DFT results

Crystal	Space group	Case	Theory	Remark	Effective mass of electrons [m_e]
AlN6Sc5	P31m	-	DFT-PBE	-	0.48
Mg3O7Zn4	R3m	R3m order with 29% unlike pairs	DFT-PBEsol	-	0.23
Al2As3Ga4P3	Cm	+1% uniaxial strain along [010]	DFT-PBEsol	-	0.09
SnGeSi2O8	Immm	-	DFT-PBEsol	-	0.30
Cl4CuSc	P2/m	-	optB88-vdW	doubtful	1.79
GeO6Ti2	C2	-	AM05	doubtful	1.82
C6GeSi5	P3m1	+3% uniaxial strain along [11-20], other dimensions held	GLLB-SC	-	0.43
Ge2SeSn2Te3	Cm	+0.75% uniaxial strain along [001]	GLLB-SC	doubtful	0.20
Zr2S3Se	P3m1	-	rev-vdW-DF2	-	0.67
MgO10Sn4Zn	Amm2	-1% biaxial strain in the (001) plane	DFT-PBEsol	-	0.24
CdTe2Zn	P-4m2	+2.4% biaxial strain in the (110) plane	DFT-PBEsol	-	0.06
Mg2CdZn2O5	R3m	+1.5% biaxial strain in the (10-10) plane	DFT-PBE	-	0.19
GaIn2O6Sc	R3	-	DFT-PBE	-	0.28
BrGeI2Rb	Cm	-	PBE+D3(BJ)	-	0.26
LaYO3 (lanthanum yttrium oxide)	P3m1	+0.75% uniaxial strain along [0001]	DFT-PBEsol	-	0.97
O6PbSrZr2	Pmm2	-	DFT-PBE	-	1.21
HfGeO4 (hafnium germanate)	P-4m2	at 4 GPa	DFT-PBE	-	0.25
GaK2NaP2	Ibam	+3% uniaxial strain along [010]	DFT-PBEsol	-	0.16
La2LuO6Y	P3m1	-2.25% biaxial strain in the (0001) plane, other dimensions held	DFT-PBE	doubtful	1.56
NaLaTi2O6	I-42m	-	mBJ	doubtful	0.97
RbAgO	P4/nmm	-	PBEsol+D3(BJ)	-	0.64
IKO4	I4_1/a	on the lattice of KO4Br	PW91	-	0.69
TiSiO4 (titanium orthosilicate)	Pmma	+0.75% biaxial strain in the (001) plane	vdW-DF-cx	doubtful	1.29
Ga3In3O12W	R3	-	optB86b-vdW	-	0.27
Ge3S8Si	C2	-	DFT-PBE	-	0.64
Al2B4N5P	P3m1	-	r²SCAN+D3(BJ)	-	0.23
Sr2HfTiO6	Amm2	+2.4% uniaxial strain along [100], other dimensions held	DFT-PBEsol	-	3.00
HfZrO4 (HZO)	Pmmn	+1.6% uniaxial strain along [100]	DFT-PBEsol	-	0.88
C7Si6Sn	R3m	-	DFT (r2SCAN)	-	0.44
Na3NbO8	I-42m	-	DFT-PBE	-	1.64
NaH	Fm-3m	-2.4% uniaxial strain along [001]	PBE+D3(BJ)	-	0.47
CuK5Sb2	R-3m	-2.4% biaxial strain in the (0001) plane	DFT-PBEsol	-	0.20